Calculated properties

Compound	Case	Method	Remark	Result
clean NiSi(010) (Pnma setting, b the shortest axis)	reaction Hf(NEtMe)4 → Hf(NEtMe)3* + NEtMe* (with further changes of bonds; Hf(NEtMe)4 = tetrakis(ethylmethylamido)hafnium), supercell area of 2.26 nm²	r²SCAN+rVV10	this method missed its lab check on barriers; other bonds change too; the saddle may be that of another motion; the slab has a lower form	activation barrier (from the adsorbed state) 1.14 eV; transition-state energy (relative to the separated reactants) -2.07 eV
bare Si-Co-Si-terminated CoSi<sub>2</sub>(111) surface	reaction aniline → C6H6N* + H* (by C-H scission), supercell area of 1.10 nm²	RPBE//r²SCAN+rVV10	r2SCAN+rVV10 missed its lab check on barriers	activation barrier (from the adsorbed state) 1.07 eV; transition-state energy (relative to the separated reactants) 1.03 eV
methylated amorphous SiO2 (a model of SiOCH), with 2.8 Si-CH3 and 1.4 OH per nm², carrying the product of O-H* + Ru(acac)2(CO)2 → O-Ru(acac)(CO)2* + Hacac	reaction Ru(acac)(CO)2* + H2 → RuH(CO)2* + Hacac, 1.45 nm² cell	rev-vdW-DF2//r²SCAN+rVV10	not checked against measurements; one patch of a glass that a learned potential made; the slab may have a lower form	activation barrier (from the adsorbed state) 0.80 eV; transition-state energy (relative to the separated reactants) 0.39 eV; reaction energy (from the separated reactants to the adsorbed products) -0.72 eV; reaction energy (from the separated reactants to the separated products) 0.64 eV; reaction energy (from the separated reactants to the separated products, with the surface annealed) 0.53 eV; desorption energy of the gaseous product 1.36 eV
amorphous WO3 with 4.1 OH per nm² (a model of tungsten's native oxide), carrying the product of O-H* + RuCpEt(CO)2 → O-Ru(C5H5)(CO)2* + C2H6	reaction Ru(C5H5)(CO)2* + H2 → RuH(CO)2* + CpH, supercell area of 1.46 nm²	r²SCAN+rVV10	not checked against measurements; a lower path may exist; one patch of a glass that a learned potential made; the precursor's own reaction is doubtful	activation barrier (from the adsorbed state) 1.93 eV; transition-state energy (relative to the separated reactants) 1.83 eV
surface-hydroxylated (-111)-oriented monoclinic HfO<sub>2</sub> carrying 2.3 terminally bound and 2.3 bridged OH per nm²	reaction O-H* + Ru(tmm)(CO)3 → O-Ru(CO)3(tmm·H)* (Ru(tmm)(CO)3 = tricarbonyl(trimethylenemethane)ruthenium), supercell area of 1.31 nm²	rev-vdW-DF2//r²SCAN+rVV10	r2SCAN+rVV10 missed its lab check on barriers; a lower path may exist; the adsorbed and transition states count from slightly different forms of the surface; the reference surface relaxed to a lower form; the surface rearranged as it relaxed	activation barrier (from the adsorbed state) 1.26 eV
Ge(100)-(2×1), with one H on each dimer atom	reaction HfCl4 → HfCl3* + Cl*, 1.28 nm² cell	rev-vdW-DF2//r²SCAN+rVV10	r2SCAN+rVV10 missed its lab check on barriers	activation barrier (from the adsorbed state) 1.50 eV; transition-state energy (relative to the separated reactants) 1.04 eV
amorphous MoO<sub>3</sub> with 4.1 OH/nm² (model of the native oxide on Mo)	reaction MoCl5 → MoCl4* + Cl* at a full inhibitor layer of acetic acid (bound by AcOH + OH* → C2H3O2* + H2O; 4.1 per nm²), less one molecule per cell,, supercell area of 1.46 nm²	rev-vdW-DF2//r²SCAN+rVV10	not checked against measurements; from a constrained structure, not a true saddle; may be too low, as electrons probably enter the slab's coarsely sampled conduction band; one patch of a glass that a learned potential made; the reference layer relaxed to a lower form	activation barrier (from the adsorbed state) 0.34 eV
bare Co(0001) surface	reaction Co(CO)3(NO) → O* + C3CoNO3*, supercell area of 0.84 nm²	rev-vdW-DF2//r²SCAN+rVV10	r2SCAN+rVV10 missed its lab check on barriers	activation barrier (from the adsorbed state) 0.56 eV; transition-state energy (relative to the separated reactants) -2.01 eV
bare W(110) surface	reaction MoF6 → MoF5* + F* at a full inhibitor layer of butanal (bound by butanal → C4H7O* + ½ H2; 4.0 per nm²), supercell area of 1.48 nm²	r²SCAN+rVV10	not checked against measurements; from a constrained structure, not a true saddle; the adsorbed precursor is ionized, so this holds only at about one per cell; the top may be a constrained point on the way into the layer	activation barrier (from the adsorbed state) 0.22 eV
bare Ru(0001) surface	reaction Ir(acac)3 → C15H20IrO6* + H* (by C-H scission; Ir(acac)3 = tris(acetylacetonato)iridium), supercell area of 1.57 nm²	rev-vdW-DF2//r²SCAN+rVV10	r2SCAN+rVV10 missed its lab check on barriers; crowded by its periodic images; the adsorbed molecule has a nearly broken bond	activation barrier (from the adsorbed state) 1.04 eV
Si(100)-(2×1), with one H on each dimer atom, carrying the product of Si-H* + MoO2Cl2 → Si-MoO2Cl* + HCl (with one of its O inserted into a bond of the surface)	reaction MoOCl(μ-O)* + H2 → MoHCl(OH)(μ-O)*, supercell area of 1.18 nm²	HSE06-D3(BJ)//r²SCAN+rVV10	not checked against measurements; a barrierless path may exist; a spin crossing wasn't calculated; its electronic state is in doubt; the path was followed in a higher electronic state; the precursor's own reaction is doubtful	activation barrier (from the adsorbed state) 1.09 eV; largest barrier from a minimum on the path itself 1.60 eV
bare TiN(100) surface	reaction WOCl4 → WOCl3* + Cl* at a full inhibitor layer of butanethiol (bound by BuSH → C4H9S* + ½ H2; 5.6 per nm²), less one molecule per cell,, supercell area of 1.78 nm²	rev-vdW-DF2//r²SCAN+rVV10	not checked against measurements; other bonds change too; the adsorbed precursor is ionized, so this holds only at about one per cell; the inhibitors move aside, over an unknown barrier; the reference layer relaxed to a lower form; the top may be a constrained point on the way into the layer	activation barrier (from the adsorbed state) 1.17 eV
a-TiO<sub>2</sub> with an OH site density of 4.1 sites/nm²	reaction Ru(acac)2(CO)2 → Ru(acac)(CO)2* + acac* (Ru(acac)2(CO)2 = bis(acetylacetonato)dicarbonylruthenium), supercell area of 1.46 nm²	ωB97M-V//r²SCAN+rVV10	r2SCAN+rVV10 missed its lab check on barriers; a lower, reacted state exists; one patch of a glass that a learned potential made; the saddle may be that of another motion	activation barrier (from the adsorbed state) 0.59 eV
amorphous Ta<sub>2</sub>O<sub>5</sub> with 4.7 OH/nm² after Ru(chd)(CO)<sub>3</sub> → Ru(chd)(CO)<sub>2</sub>* + CO	reaction Ru(chd)(CO)2* + H2 → RuH(CO)2(chd·H)* (and then RuC8H10O2 leaves to the gas), supercell area of 1.27 nm²	HSE06-D3(BJ)//r²SCAN+rVV10	not checked against measurements; a higher saddle may lie on the way; a lower path may exist; one patch of a glass that a learned potential made; the precursor's own reaction is doubtful; the saddle may be that of another motion; the slab has a lower form	activation barrier (from the adsorbed state) 0.83 eV; transition-state energy (relative to the separated reactants) 0.71 eV
bare Pt(111)	reaction Hf(OiPr)4 → C12H27HfO4* + H* (by C-H scission; Hf(OiPr)4 = tetraisopropoxohafnium), 1.67 nm² cell	rev-vdW-DF2//r²SCAN+rVV10	r2SCAN+rVV10 missed its lab check on barriers; its electronic state is in doubt	activation barrier (from the adsorbed state) 0.37 eV; transition-state energy (relative to the separated reactants) -1.91 eV
(2×1) oxygen-covered Mo(110) surface (½ ML in threefold sites)	reaction C4H9S* → C4H9* + S* at a full inhibitor layer of butanethiol (bound by BuSH → C4H9S* + ½ H2; 5.0 per nm²), supercell area of 1.82 nm²	r²SCAN+rVV10	this method missed its lab check on layers' densities and losses	activation barrier 1.01 eV
Cu2O(100) with 5.6 bridging OH per nm² (a model of copper's native oxide), carrying the product of O-H* + CoCp2 → O-Co(C5H5)* + CpH	reaction Co(C5H5)* + H2 → CoH* + CpH, supercell area of 1.43 nm²	optB88-vdW//r²SCAN+rVV10	not checked against measurements; a bond of the adsorbed molecule is much longer than in the gas; a spin crossing wasn't calculated; the precursor's own reaction is doubtful	activation barrier (from the adsorbed state) 0.63 eV
bare Cu(111) surface	reaction SiMe2Cl2 → SiMe2Cl* + Cl* (SiMe2Cl2 = dichlorodimethylsilane), supercell area of 0.88 nm²	r²SCAN+rVV10	this method missed its lab check on barriers	activation barrier (from the adsorbed state) 0.89 eV; transition-state energy (relative to the separated reactants) 0.34 eV
Si0.5Ge0.5(100)-(2×1), with one H on each dimer atom	reaction Si-H* + HfCp(NMe2)3 → Si-Hf(C5H5)(NMe2)2* + HNMe2 (HfCp(NMe2)3 = (cyclopentadienyl)tris(dimethylamido)hafnium), 1.22 nm² cell	HSE06-D3(BJ)//r²SCAN+rVV10	r2SCAN+rVV10 missed its lab check on barriers; one random arrangement of the alloy	activation barrier (from the adsorbed state) 0.54 eV; transition-state energy (relative to the separated reactants) -0.29 eV
clean C54-TiSi<sub>2</sub>(001)	reaction [C2H5O]* + MoCl5 → Cl* + [C2H5O]MoCl4 at a full inhibitor layer of ethanol (bound by EtOH → C2H5O* + H*; 5.1 per nm²), supercell area of 1.57 nm²	r²SCAN+rVV10	not checked against measurements; an unconfirmed saddle; the adsorbed precursor is ionized, so this holds only at about one per cell; the slab has a lower form	activation barrier (from the adsorbed state) 0.82 eV
β-Si3N4(0001) with 6.0 OH and 6.0 NH per nm², carrying the product of Ru(chd)(CO)3 → Ru(chd)(CO)2* + CO	reaction Ru(chd)(CO)2* + H2 → RuH(CO)2(chd·H)* (and then RuC8H10O2 leaves to the gas), supercell area of 1.50 nm²	optB88-vdW//r²SCAN+rVV10	not checked against measurements; a higher saddle may lie on the way; a lower path may exist; an unconfirmed saddle; the adsorbed and transition states count from slightly different forms of the surface; the reference surface relaxed to a lower form; the saddle may be that of another motion; the slab has a lower form	activation barrier (from the adsorbed state) 0.88 eV; largest barrier from a minimum on the path itself 0.89 eV
bare TiC(100) surface	reaction Hf(NEtMe)4 → Hf(NEtMe)3* + NEtMe* (Hf(NEtMe)4 = tetrakis(ethylmethylamido)hafnium), supercell area of 1.21 nm²	optB88-vdW//r²SCAN+rVV10	r2SCAN+rVV10 missed its lab check on barriers; a higher saddle may lie on the way; crowded by its periodic images	activation barrier (from the adsorbed state) 0.91 eV; transition-state energy (relative to the separated reactants) -1.48 eV
model Ru native oxide: disordered RuO<sub>2</sub> overlayer on Ru(0001), 3.8 OH per nm²	reaction Ti(NMe2)4 → Ti(NMe2)3* + NMe2* (Ti(NMe2)4 = tetrakis(dimethylamido)titanium), supercell area of 1.57 nm²	optB88-vdW//r²SCAN+rVV10	r2SCAN+rVV10 missed its lab check on barriers; includes a change of the surface's moments; includes a rearrangement of the surface; its electronic state is in doubt; one patch of a glass that a learned potential made; other bonds change too	activation barrier (from the adsorbed state) 1.52 eV
a-InGaZnO<sub>4</sub> with an OH site density of 6.9 sites/nm²	reaction Ru(dmbd)(CO)3 → RuC9H10O3* (in which its C bonds to the surface's O; Ru(dmbd)(CO)3 = tricarbonyl(2,3-dimethylbutadiene)ruthenium), supercell area of 1.16 nm²	r²SCAN+rVV10	this method missed its lab check on barriers; one patch of a glass that a learned potential made; the slab has a lower form	activation barrier (from the adsorbed state) 0.95 eV; transition-state energy (relative to the separated reactants) 0.02 eV